Computed values

* Ni9 Sb2 Ta1 (#59): r²SCAN crystallographic density D_x 10.68 g/cm3, E_compound − E_competing phases 47 meV atom⁻¹, crystal binding energy relative to isolated atoms 4.73 eV per atom, DOS at the Fermi level 0.68 per eV per atom
* Zr2PbC MAX phase: PBEsol incompressibility 128 GPa
* Co2 Fe1 Ge3 (#51): r²SCAN net spin moment 0.00 μB/atom
* 2H-NbS2 (P63/mmc), no spin: r²SCAN+D4 crystallographic density D_x 4.44 g/cm3, DOS at the Fermi level 0.919 per eV per atom; vs observed: NbS2 (hexagonal, P63/mmc): density 4.41 g/cm³